Simulation summary

r2SCAN on r2SCAN+rVV10 geometries predicts that a surface O atom (bonded to H and Hf, and to In of the adsorbate; 0.1 Å above the adsorbate-free surface's top heavy atom) beside intact adsorbed InCl3 on HfO2(-111) (monoclinic, hydroxylated, 2.3 terminal OH nm⁻² + 2.3 bridging OH nm⁻²) (coverage 0.76 per nm²) has a Bader charge of O (ground state) of -1.28 e and a Bader charge of O (with the core hole, counting its charge) of -0.81 e.